DFT results

With r²SCAN, we obtain for a Ga atom (neighbours O at 1.87, 1.88 and 1.97 Å; nearest metal Zn at 3.06 Å; 1.84 Å from the defect) with the most spin in its sphere at an O vacancy (charge +1; the missing O was bonded to 1 In, 1 Ga and 2 Zn; nearest metals Ga at 1.8 Å, Zn at 1.9 Å, In at 2.5 Å, Zn at 2.8 Å and Ga at 3.6 Å) in amorphous InGaZnO4 (cooled at 3 K/ps) (remark: not checked against measurements; a learned potential made the glass; it may ionize in a larger cell; this method's Ga and In couplings were 30 to 70% too small in two measured radicals; the isotropic part lacks core polarization; this form is never the stable one in HSE06) an isotropic component of the ⁶⁹Ga hyperfine coupling tensor of 2435 MHz, a smallest-magnitude principal component of the ⁶⁹Ga HFC tensor of 2380 MHz, a ⁶⁹Ga hyperfine principal value (intermediate in magnitude) of 2381 MHz and a principal ⁶⁹Ga HFCC (largest in magnitude) of 2544 MHz.
With HSE06 on r2SCAN geometries, we obtain for a Ga atom (neighbours O at 1.87, 1.89, 1.89, 1.91 and 2.16 Å; nearest metal Ga at 2.80 Å; 4.59 Å from the defect) at an O vacancy (charge +1; the missing O was bonded to 3 Ga; nearest metals Ga at 1.7 Å, Ga at 2.3 Å, Ga at 3.1 Å, Ga at 3.3 Å and Ga at 3.6 Å) in a-Ga₂O₃ (remark: not checked against measurements; a learned potential made the glass; this method's Ga and In couplings were 30 to 70% too small in two measured radicals; the isotropic part lacks core polarization; this form is never the stable one in HSE06) an isotropic component of the ⁶⁹Ga hyperfine coupling tensor of 41.2 MHz, a smallest-magnitude principal component of the ⁶⁹Ga HFC tensor of 39.4 MHz, a ⁶⁹Ga hyperfine principal value (intermediate in magnitude) of 39.8 MHz and a principal ⁶⁹Ga HFCC (largest in magnitude) of 44.4 MHz.
Calculations on a Ga atom (neighbours O at 1.82, 1.84, 1.85 and 1.85 Å; nearest metal Ga at 3.09 Å; 3.67 Å from the defect) at an O vacancy holding one H (charge 0; as H on metal; the missing O was bonded to 3 Ga; nearest metals Ga at 1.6 Å, Ga at 1.8 Å, Ga at 2.3 Å, Ga at 3.4 Å and Ga at 3.5 Å) in gallium zinc oxide (amorphous, 5 Ga per 1 Zn) with HSE06 on r2SCAN geometries (remark: not checked against measurements; a learned potential made the glass; this method's Ga and In couplings were 30 to 70% too small in two measured radicals; the isotropic part lacks core polarization; this form is never the stable one in HSE06) yield an isotropic component of the ⁶⁹Ga hyperfine coupling tensor of 49.4 MHz, a smallest-magnitude principal component of the ⁶⁹Ga HFC tensor of 46.9 MHz, a ⁶⁹Ga hyperfine principal value (intermediate in magnitude) of 47.1 MHz and a principal ⁶⁹Ga HFCC (largest in magnitude) of 54.2 MHz.
With HSE06 on r2SCAN geometries, we obtain for a Ga atom (neighbours O at 1.85, 1.85 and 1.86 Å; nearest metal Ga at 3.10 Å; 1.73 Å from the defect) with the most spin in its sphere at an O vacancy (charge +1; the missing O was bonded to 1 In, 1 Ga and 2 Zn; nearest metals Ga at 1.7 Å, Zn at 2.2 Å, In at 2.4 Å, Zn at 2.9 Å and Ga at 3.2 Å) in amorphous InGaZnO_x (In/Ga/Zn molar ratio 1/1/2) (remark: not checked against measurements; a learned potential made the glass; this method's Ga and In couplings were 30 to 70% too small in two measured radicals; the isotropic part lacks core polarization; this form is never the stable one in HSE06) an isotropic component of the ⁶⁹Ga hyperfine coupling tensor of 1589 MHz, a smallest-magnitude principal component of the ⁶⁹Ga HFC tensor of 1519 MHz, a ⁶⁹Ga hyperfine principal value (intermediate in magnitude) of 1520 MHz and a principal ⁶⁹Ga HFCC (largest in magnitude) of 1728 MHz.
With r²SCAN, we obtain for a Ga atom (neighbours O at 1.83, 1.84, 1.85 and 1.87 Å; nearest metal Ga at 3.06 Å; 4.98 Å from the defect) at an O vacancy holding one H (charge 0; as H on metal; the missing O was bonded to 2 Ga and 1 Zn; nearest metals Zn at 1.8 Å, Ga at 1.9 Å, Ga at 2.1 Å, Zn at 3.4 Å and Ga at 3.5 Å) in gallium zinc oxide (amorphous, 1 Ga per 1 Zn) (remark: not checked against measurements; a learned potential made the glass; this method's Ga and In couplings were 30 to 70% too small in two measured radicals; the isotropic part lacks core polarization; this form is never the stable one in HSE06) an isotropic component of the ⁶⁹Ga hyperfine coupling tensor of 70.1 MHz, a smallest-magnitude principal component of the ⁶⁹Ga HFC tensor of 67.6 MHz, a ⁶⁹Ga hyperfine principal value (intermediate in magnitude) of 68.0 MHz and a principal ⁶⁹Ga HFCC (largest in magnitude) of 74.8 MHz.
Calculations on a Ga atom (neighbours O at 1.81, 1.84, 1.85 and 1.86 Å; nearest metal Ga at 2.84 Å; 2.88 Å from the defect) at interstitial H (charge 0; as unbonded H; nearest metals Ga at 2.2 Å, Ga at 2.9 Å, Ga at 3.0 Å, Ga at 3.1 Å and Ga at 3.1 Å) in amorphous In-Ga oxide (In:Ga = 1:5) with HSE06 on r2SCAN geometries (remark: a learned potential made the glass; this method's Ga and In couplings were 30 to 70% too small in two measured radicals; the isotropic part lacks core polarization; this form is never the stable one in HSE06) yield an isotropic component of the ⁶⁹Ga hyperfine coupling tensor of -14.8 MHz, a smallest-magnitude principal component of the ⁶⁹Ga HFC tensor of -13.9 MHz, a ⁶⁹Ga hyperfine principal value (intermediate in magnitude) of -15.1 MHz and a principal ⁶⁹Ga HFCC (largest in magnitude) of -15.3 MHz.
Calculations on a Ga atom (neighbours O at 1.82, 1.84 and 1.86 Å; nearest metal Ga at 2.91 Å; 1.68 Å from the defect) with the most spin in its sphere at an O vacancy (charge +1; the missing O was bonded to 2 Ga and 1 Zn; nearest metals Ga at 1.7 Å, Ga at 1.8 Å, Zn at 2.2 Å, Zn at 3.0 Å and Ga at 3.0 Å) in amorphous Ga-Zn oxide (Ga:Zn = 2:1) with r²SCAN (remark: not checked against measurements; a learned potential made the glass; this method's Ga and In couplings were 30 to 70% too small in two measured radicals; the isotropic part lacks core polarization; this form is never the stable one in HSE06) yield an isotropic component of the ⁶⁹Ga hyperfine coupling tensor of 1479 MHz, a smallest-magnitude principal component of the ⁶⁹Ga HFC tensor of 1415 MHz, a ⁶⁹Ga hyperfine principal value (intermediate in magnitude) of 1417 MHz and a principal ⁶⁹Ga HFCC (largest in magnitude) of 1607 MHz.
Calculations on a Ga atom (neighbours O at 1.81, 1.85, 1.86 and 1.92 Å; nearest metal Ga at 2.90 Å; 4.75 Å from the defect) at an O vacancy (charge +1; the missing O was bonded to 1 In, 2 Ga and 1 Zn; nearest metals In at 2.1 Å, Ga at 2.4 Å, Zn at 2.6 Å, Ga at 2.8 Å and Zn at 3.2 Å) in amorphous InGaZnO_x (In/Ga/Zn molar ratio 1/4/1) with LAK on r2SCAN geometries (remark: not checked against measurements; a learned potential made the glass; the isotropic part lacks core polarization; this form is never the stable one in HSE06) yield an isotropic component of the ⁶⁹Ga hyperfine coupling tensor of 96.0 MHz, a smallest-magnitude principal component of the ⁶⁹Ga HFC tensor of 93.0 MHz, a ⁶⁹Ga hyperfine principal value (intermediate in magnitude) of 93.0 MHz and a principal ⁶⁹Ga HFCC (largest in magnitude) of 102 MHz.